GGA-PBEsol predicts that tetragonal Pb3STe2 in I4/mmm (+1.2% uniaxial strain parallel to [001]) has a strain energy Es of 1.626 meV per atom and an applied uniaxial stress (σ > 0 for tension) of 1.386 GPa.
optB88-vdW gives a 2D slab of MoO2Br2 (biaxial strain ε∥ = -0.5%) a strain energy Es of 0.436 meV per atom and a mean normal membrane stress (tension positive) of -0.484 N/m.
Tersoff (force field) gives rhombohedral Ge5Si9 in R3m (biaxially strained by +0.5% in the (10-10) plane) a strain energy Es of 0.624 meV per atom and an average in-plane stress (tensile positive) of 0.934 GPa.
PET-OMat-S (machine-learned potential) predicts that orthorhombic RuTiSi in Pnma (+3% shear deformation between [001] and [010]) has a strain energy Es of 3.565 meV per atom and a τ_shear of 2.624 GPa.
r²SCAN gives GaAs (biaxially strained by -1.5% in the (001) plane) a strain energy Es of 4.034 meV per atom and an average in-plane stress (tensile positive) of -1.950 GPa.
MS2 predicts that cubic PtHfSi in F-43m (biaxially strained by -1% in the (110) plane) has a strain energy Es of 3.522 meV per atom and an average in-plane stress (tensile positive) of -3.067 GPa.
PET-OMat-S (machine-learned potential) predicts that Be5Fe2Al4 in C2/m (+1.2% biaxial strain in the (001) plane) has a strain energy Es of 2.995 meV per atom and an average in-plane stress (tensile positive) of 3.514 GPa.
r²SCAN predicts that rhombohedral In4S3Se3 in R32 (biaxially strained by -3.6% in the (10-10) plane) has a strain energy Es of 19.38 meV per atom and an average in-plane stress (tensile positive) of -3.480 GPa.
rigid-ion Morse (force field) predicts that pyrophanite (TiMnO3) in R-3 (biaxially strained by -1.5% in the (0001) plane) has a strain energy Es of 5.890 meV per atom and an average in-plane stress (tensile positive) of -5.712 GPa.
PET-OMat-S (machine-learned potential) predicts that AlAs (biaxially strained by -2% in the (001) plane) has a strain energy Es of 6.688 meV per atom and an average in-plane stress (tensile positive) of -2.289 GPa.
r²SCAN predicts that orthorhombic NiRuGeSi in Pmn21 (-2% uniaxial strain parallel to [100]) has a strain energy Es of 3.636 meV per atom and an applied uniaxial stress (σ > 0 for tension) of -4.293 GPa.
r2SCAN+D4 predicts that Hg4Zn4S7Se in P3m1 (-4.5% uniaxial strain along [0001], other dimensions held) (remark: doubtful: it includes the strain energy of another functional's geometry) has a strain energy Es of 1.641 meV per atom.
PET-OMAD-S (machine-learned potential) gives orthorhombic CoVSi in Pnma (biaxially strained by +1.5% in the (001) plane) a strain energy Es of 6.084 meV per atom and an average in-plane stress (tensile positive) of 5.455 GPa.
Stillinger-Weber (force field) gives trigonal Zn3Hg5S7Se in P3m1 (biaxially strained by -1.5% in the (11-20) plane) a strain energy Es of 3.895 meV per atom and an average in-plane stress (tensile positive) of -1.796 GPa.
PET-OMat-S (machine-learned potential) gives TiCoSi in P-62m (+2% uniaxial strain along [1-100]) a strain energy Es of 3.229 meV per atom and an applied uniaxial stress (σ > 0 for tension) of 3.965 GPa.
MACE-MPA-0 (machine-learned potential) gives a 2D slab of SnZrHfSe6 (biaxial strain ε∥ = +1.5%) a strain energy Es of 4.149 meV per atom and a mean normal membrane stress (tension positive) of 0.996 N/m.